We ran r2SCAN-D4//ωB97X-D3(BJ) on the gas-phase dissociative ionization e⁻ + Si2F6 → SiF3SiF2 + F⁺ + 2 e⁻ (parent molecule: hexafluorodisilane) (remark: not checked against measurements) and found that its thermodynamic threshold energy at 0 K is 24.20 eV. When the recoil ejection of F from the surface of bare p(2×2) buckled-dimer (100) surface of silicon modified by adding 5.1 fluorine atoms per square nanometer (outermost F atom with 1 F-Si bond to the surface, recoil along the outward surface normal, 1.18 nm² cell, 0 K) is calculated with r2SCAN molecular dynamics (remark: not checked against measurements), the estimated final outward KE of ejected F following a recoil of 6.887 eV is 0.18 eV and the estimated final outward KE of ejected F following a recoil of 8.308 eV is 1.90 eV. When one carbon atom introduced into the amorphous Ru$_{50}$Ta$_{50}$ structure (in one cell, at the most stable site, with nearby atoms Ru 2.17, Ta 2.17, Ru 2.18, Ta 2.20, Ta 2.28, Ta 2.31, Ta 2.37 Å away, without zero-point energy) is calculated with r2SCAN (remark: not checked against measurements; a learned potential made the glass), the solution energy at the most stable site (per atom, from diamond) is -1.03 eV. We ran r2SCAN-D4//ωB97X-D3(BJ) on the electron-induced heterolytic cleavage AlF$_{2}$ → AlF⁺ + F⁻ in the gas phase (remark: not checked against measurements) and found that its thermodynamic threshold energy at 0 K is 10.92 eV.